First-principles data

Crystal & System & Method & Remark & Result \\
\hline
polar orthorhombic (Pca21) Hf0.5Zr0.5O2 with Mg on 3.12% of the cation sites and compensating vacancies on 1.56% of the O sites & clamped to the polar phase's (001) plane at +3% biaxial strain, in its own lowest orientation, one quasi-random Zr16Hf15MgO63 cell & r2SCAN+rVV10 & not checked against measurements & theoretical energy gap (counting any defect levels) 4.14 eV \\
SiO$_{2}$(101) (α-cristobalite, single SiOH: 4.9 nm⁻²) & O atom (in a molecule with no bond to the surface; bonded to C and Si; accepting an H bond from O; one of 3 alike) of intact adsorbed Si(nPr)(OMe)3, coverage 0.61 per nm² & r2SCAN ΔSCF on r2SCAN+rVV10 geometries & its lab check passed, but had no case like this & O 1s core ionization energy (relative to the vacuum level of the surface with no adsorbate, calibrated using one experimental peak) 538.55 eV; E$_{B}$(O 1s) − E$_{B}$(substrate O 1s) 0.58 eV; O 1s core-level shift excluding final-state screening, relative to the same line of the substrate 0.68 eV; final-state component of the O 1s CLS (referenced to the substrate line) -0.10 eV \\
rhombohedral perovskite lanthanum aluminium oxide & pair made of a hafnium dopant on an aluminum site and a magnesium dopant on an aluminum site (Hf$_\text{Al}$–Mg$_\text{Al}$), charge 0 & r²SCAN & - & mean QTAIM charge q(La) of 3 atoms 4.6 Å from the centre of the defect 2.14 e \\
additional Ni atom in carbon-doped oxide (SiCOH) with one methyl per Si atom & Fermi level at mid-gap & r²SCAN & not checked against measurements; the glass is a bond-switching model; a higher charge may be more stable & lowest-energy charge state 1 e \\